Computed values

Q: What does GGA-PBEsol give for the band of the bend of OH bonded to two Zr (the highest in wavenumber of 4 such; 4 modes per cell) on (001) facet of monoclinic ZrO2 hydroxylated to 7.5 bridging OH sites per nm² (1.1 nm² cell) (remark: such values missed their lab check in r2SCAN+rVV10)?
A: The harmonic band position averaged over modes with intensities as weights is 1050 cm^-1.

Task: estimate the optB88-vdW//rev-vdW-DF2 result for CO2* dissociation into CO* + O* on ScSi(010) (Sc/Si termination, c < a < b setting) (remark: the same calculation in rev-vdW-DF2 missed its lab check; the saddle has no imaginary mode on a rigid slab).
Answer: forward activation barrier from the adsorbed reactant 0.83 eV and transition-state energy relative to the gas-phase reactant -1.57 eV

Task: estimate the r²SCAN result for an O atom (bonded to 2 In and 1 Zn; 3.13 Å from the defect) at an O vacancy holding one H (charge +1; as H on metal; the missing O was bonded to 3 In; nearest metals In at 2.1 Å, In at 2.2 Å, In at 2.6 Å, Ga at 2.7 Å and Ga at 3.2 Å) in a-InGaZnO (In:Ga:Zn = 2:1:3) (remark: such values missed their lab check; a learned potential made the glass).
Answer: C_Q(¹⁷O) 3.08 MHz and EFG asymmetry parameter η 0.77

Q: What does r²SCAN+rVV10 give for the reaction O-H* + B(OiPr)3 → O-B(OiPr)2* + iPrOH (first ligand exchange) on hydroxylated α-Al2O3 (0001) with a bridging OH density of 15.3 nm⁻² (1.37 nm² cell) (remark: this method missed its lab check on barriers; a higher saddle may lie on the way; a lower path may exist)?
A: The transition-state energy above the adsorbed reactants is 1.42 eV, the transition-state energy relative to the separated reactants is 0.43 eV, the activation barrier for the reverse reaction, starting from the adsorbed products is 1.31 eV and the overall activation energy (maximum energy increase from any state to any later state, including desorption) is 1.42 eV.

Q: What does harmonic transition-state theory on r²SCAN+rVV10//rev-vdW-DF2 give for conversion of the ring species cyclo[CH(CH2CH3)CH2CH2CH2CH2]* to cyclo[C(CH2CH3)CH2CH2CH2CH2]* with release of H* onto Ir(100) (remark: the same calculation in rev-vdW-DF2 missed its lab check on barriers)?
A: The log10 of the rate constant of the forward reaction in s⁻¹ at 200 °C is 7.5, the log10 of the rate constant of the forward reaction in s⁻¹ at 300 °C is 8.4, the log10 of the rate constant of the forward reaction in s⁻¹ at 400 °C is 9.0, the log10 of the reverse rate coefficient in s⁻¹ per surface site at 300 °C, for unit coverages of the reacting species is 4.9 and the log10 of the reactive sticking coefficient at 300 °C is 0.0.

Q: What does harmonic transition-state theory on RPBE//rev-vdW-DF2 give for the reaction CHCCHCHO* → CHCHCCH* + O* on Pt(111)?
A: The log10 of the rate constant of the forward reaction in s⁻¹ at 200 °C is -4.7, the log10 of the rate constant of the forward reaction in s⁻¹ at 300 °C is -1.6, the log10 of the rate constant of the forward reaction in s⁻¹ at 400 °C is 0.5 and the log10 of the reverse rate coefficient in s⁻¹ per surface site at 300 °C, for unit coverages of the reacting species is 4.4.

Task: estimate the transition-state theory with Eckart tunneling on r²SCAN-D4//ωB97X-D3(BJ) result for the gas-phase oxidative addition Cu(hfac) + SiH2Cl2 → Cu(SiH2Cl)(hfac)Cl (hfac: hexafluoroacetylacetonate) (remark: the same calculation in ωB97M-V missed its lab check on rates; needs a change of spin, so may be far slower; may be far slower at low pressure; a path in another spin may be far faster).
Answer: common logarithm of the limiting high-pressure second-order rate constant in cm³/(molecule·s) at 100 °C via the triplet pathway -30.9, common logarithm of the limiting high-pressure second-order rate constant in cm³/(molecule·s) at 200 °C via the triplet pathway -27.3, common logarithm of the limiting high-pressure second-order rate constant in cm³/(molecule·s) at 300 °C via the triplet pathway -25.0 and common logarithm of the limiting high-pressure second-order rate constant in cm³/(molecule·s) at 400 °C via the triplet pathway -23.4

Task: estimate the r²SCAN result for a Zn atom (bonded to 4 O; 1.99 Å from the defect) at an O vacancy (charge +2; the missing O was bonded to 2 In and 2 Zn; nearest metals Zn at 1.9 Å, In at 1.9 Å, Zn at 2.0 Å, In at 2.5 Å and Zn at 3.0 Å) in amorphous In-Zn oxide (In:Zn = 1:2) (remark: such values missed their lab check; a learned potential made the glass).
Answer: C_Q (e²qQ/h) of ⁶⁷Zn 21.5 MHz and EFG asymmetry parameter η 0.44